Computed values

bare Cu(111), reaction Hf(NMe2)4 → Hf(NMe2)3* + NMe2* (Hf(NMe2)4 = tetrakis(dimethylamido)hafnium) at a full inhibitor layer of butyl(dimethylamino)dimethylsilane (bound by SiMe2(nBu)(NMe2) → SiC8H20N* + ½ H2; 1.3 per nm²), 1.48 nm² cell, gas at 10 Pa by transition-state theory on optB88-vdW//r2SCAN+rVV10 (remark: not checked against measurements; an unconfirmed saddle; the inhibitors move aside, over an unknown barrier; the product can fall back, so it assumes a further step that takes 1 s; with estimated vibrations) => log10 of the site-normalised net rate (s⁻¹) at 150 °C, parallel reactions not considered -21.3, log10 of the site-normalised net rate (s⁻¹) at 250 °C, parallel reactions not considered -20.8, log10 of the site-normalised net rate (s⁻¹) at 350 °C, parallel reactions not considered -20.4
Si-terminated MnP-type RhSi(011) with an adlayer of SiCl (axes b < a < c), surface cell area 1.58 nm² by r2SCAN+rVV10//rev-vdW-DF2 (remark: not checked against measurements) => mean formation energy per adsorbate at 12.6 per nm², referenced to SiH₄(g), HCl(g) and H₂(g) -0.79 eV
reaction Sc(acac)3* → Sc(acac)2* + acac* on Sc/Si-terminated ScSi(010) (axes c < a < b), acac: acetylacetonate by RPBE//rev-vdW-DF2 (remark: this method puts whole depositions too far uphill; the program warned about an electronic state) => surface reaction energy ΔE, each adsorbate in its own cell -0.73 eV
H diffusion toward the bulk at the Pt(111) surface, the most weakly bound atom of an adsorbed layer of 14.8 H atoms/nm² (7 per cell), with the others left on the surface, from its most stable site on the surface to that up to 2.15 Å deep, no tunneling by rev-vdW-DF2 + harmonic transition-state theory (remark: not checked against measurements) => log₁₀(k/s⁻¹) at 200 °C 3.1, log₁₀(k/s⁻¹) at 300 °C 4.9, log₁₀(k/s⁻¹) at 400 °C 6.1
Ir_6 cluster supported on a MoS₂ monolayer, most stable configuration found, no reaction with the surface by DFT-PBEsol (remark: the same calculation in r2SCAN+rVV10 missed its lab check) => energy per atom to break the cluster up completely into isolated adatoms on the surface 1.51 eV, E/atom above the bulk metal 2.78 eV, mean adsorption energy per atom relative to free atoms (positive = exothermic) 5.59 eV
cleavage of adsorbed N₂H₄ into 2 surface-bound NH₂ fragments on the (111) surface of rhodium already carrying 1.9 acetylacetonate groups per square nanometer, 1.57 nm² cell, acac: acetylacetonate by harmonic transition-state theory on optB88-vdW//rev-vdW-DF2 (remark: the same calculation in rev-vdW-DF2 missed its lab check on clean surfaces' barriers; any barrier to entering the layer is left out) => log10 of the unblocked reaction probability per gas-surface encounter at 300 °C (no blocking by the layer) 0.0
loss of one H atom from adsorbed CHC to the Ru(0001) surface, leaving C2* and H*, at a fluorine precoverage of 11.8 atoms per nm², surface cell area 1.02 nm² by rev-vdW-DF2 (remark: not checked against measurements; the layer rearranges into a higher form than its reference, and a lower one may exist) => surface reaction energy ΔE, each adsorbate in its own cell 1.53 eV
amorphous InGaZnO4 (cooled at 270 K/ps), Zn atom (with a share of the trapped electrons; neighbours O at 1.98, 2.05 and 2.23 Å; nearest metal In at 2.66 Å; 1.99 Å from the defect) at an O vacancy holding one H (charge -1; as H on metal; the missing O was bonded to 2 In, 1 Ga and 1 Zn; nearest metals In at 1.9 Å, Ga at 1.9 Å, Zn at 2.0 Å, In at 2.7 Å and Ga at 3.6 Å) by HSE06 ΔSCF on r2SCAN geometries (remark: not checked against measurements; a learned potential made the glass; it may ionize in a larger cell; metals trap two of the electrons, and in HSE06 such forms are almost never as stable as charge +1; without the cell's charged background, about 0.2 eV higher per unit of positive charge) => Zn 2p core-level binding energy shift relative to the Zn average in the defect-free film 0.12 eV